| compound | symmetry | system | functional | theoretical energy gap [eV] |
|---|---|---|---|---|
| Mg$_{4}$IrPtAl$_{2}$ | P-6m2 | +2% biaxial strain in the (0001) plane, other dimensions held | DFT-r2SCAN | 0.0 |
| Ba2PbS3 | P-3m1 | P3m1 order with 33% unlike pairs | CAM-B3LYP | 5.4 |
| Mo5CoPd3Pt | Pmm2 | - | DFT-HSE06 | 0.0 |
| CaCu$_{3}$O$_{4}$ | Cmmm | - | r2SCAN+D3(BJ) | 0.4 |
| MnZn$_{6}$ | Cmmm | - | DFT (LDA) | 0.0 |
| Co$_{3}$Pt$_{5}$ | P4/mmm | - | HSE12s | 0.0 |
| Ca$_{2}$Ir$_{4}$ZnGe$_{3}$ | P-4m2 | - | DFT-HSE06 | 0.0 |
| HfZr$_{3}$N$_{4}$ | C2/m | -1.5% uniaxial strain along [100] | DFT (LDA) | 0.0 |
| InBiSe2 | R3m | - | DFT-HSE06 | 0.6 |
| K$_{2}$Li$_{4}$SbAs | Pmm2 | +2.25% biaxial strain in the (001) plane | DFT-HSE06 | 1.4 |
| CaAu$_{2}$GeS$_{2}$Se$_{2}$ | C2 | +2.4% biaxial strain in the (100) plane | HSE06+D3 | 1.8 |
| CsRb$_{2}$RhO$_{4}$ | I-4m2 | - | DFT-HSE06 | 1.3 |